Computed values

Formula, System, Method, Remark, out-of-plane polar cation–anion displacement in cation layer 13 [Å], out-of-plane polar cation–anion displacement in cation layer 14 [Å], out-of-plane polar cation–anion displacement in cation layer 15 [Å], out-of-plane polar cation–anion displacement in cation layer 16 [Å], out-of-plane polar cation–anion displacement in cation layer 17 [Å]
tetragonal P4mm PbTiO3(001) ferroelectric capacitor with Fe(001) electrodes under short-circuit boundary conditions, "17 cation layers ending in TiO2, bcc Fe electrodes coherently strained to the film, ideal abrupt interfaces, single-domain, layers numbered in the direction of P", r²SCAN+rVV10, not checked against measurements, 0.30, 0.37, 0.26, 0.32, 0.16